Simulation summary

| compound | symmetry | case | method | remark | result |
|---|---|---|---|---|---|
| gold cluster containing 5 atoms, supported on tantalum(110) | - | lowest total energy among the structures sampled, no cluster-surface reaction | r²SCAN+rVV10 | this method missed its lab check | energy per atom to break the cluster up completely into isolated adatoms on the surface -0.02 eV; reaction energy for cluster(N) → cluster(N−1) + isolated adatom, all adsorbed -0.01 eV; formation energy per atom with respect to bulk metal -0.92 eV; average binding energy per atom of the supported cluster, free-atom reference (positive = bound) 4.74 eV; splitting energy into 3-atom + 2-atom adsorbed clusters 0.06 eV |
| the reaction Cu(acac)2* → Cu(acac)* + acac* on Cu(111) | - | acac: acetylacetonate | optB88-vdW//rev-vdW-DF2 | the same calculation in rev-vdW-DF2 missed its lab check | forward activation barrier from the adsorbed reactant 0.11 eV; apparent activation barrier, referenced to the gas-phase reactant -1.69 eV |
| gas-phase dissociation PhCF3 → C7H4F3 (SMILES FC(F)(F)c1[c]cccc1) + H | - | parent molecule: trifluoromethylbenzene | ωB97M-V//ωB97X-D3(BJ) | not checked against measurements | bond cleavage energy at 0 K 4.89 eV |
| a-Al2O3 on a-InGaZn4O7 | - | Zn atom (bonded to 4 O at 1.92 to 2.15 Å; 6.9 Å into the amorphous InGaZn4O7 from the interface) in a stack | PBEsol ΔSCF on HSE06 geometries | atoms' shifts narrowly missed their lab check; one small model of the interface | ΔEB(Zn 2p) referenced to the average line position inside the a-InGaZn4O7 layer -0.27 eV; initial-state shift ΔEB of the Zn 2p level relative to its mean in the interior of the amorphous InGaZn4O7 -0.26 eV; ΔBE(Zn 2p) from final-state screening (vs. a-InGaZn4O7 interior average) -0.01 eV |
| the gas-phase dissociation Mo(O2CH)⁺ → Mo + O2CH⁺ (rearranged) | - | - | ωB97M-V//ωB97X-D3(BJ) | not checked against measurements | 0 K dissociation energy 4.53 eV |
| Si | Fd-3m | ordered alloy with Sn substituting for 1 of 8 Si atoms, neutral Si7Sn supercell, space group P-43m, uniaxial tension along [111], all other stress components relaxed | r²SCAN | on a coarse k-mesh that may miss the band edges | E_LUMO − E_HOMO at the r²SCAN σ_max (0 in case of carrier doping by the impurity) 0.00 eV |
| gallium arsenide GaAs | - | complex formed by an O atom occupying an As lattice site and H in an interstitial position, charge state 0 | r²SCAN | - | Ga Bader charge (one atom, 6.2 Å from the defect center) 0.67 e |
| splitting of Ta((CH3)3CNH)(NH) into Ta(NH) and (CH3)3CNH (all species adsorbed) on nitrogen-terminated epsilon-TaN(10-11) | - | - | harmonic transition-state theory on rev-vdW-DF2 | this method missed its lab check on barriers | log10 of the forward rate coefficient in s⁻¹ at 200 °C 4.8; log10 of the forward rate coefficient in s⁻¹ at 300 °C 6.2; log10 of the forward rate coefficient in s⁻¹ at 400 °C 7.2; log10 of the reverse rate coefficient in s⁻¹ per surface site at 300 °C, for unit coverages of the reacting species 6.5 |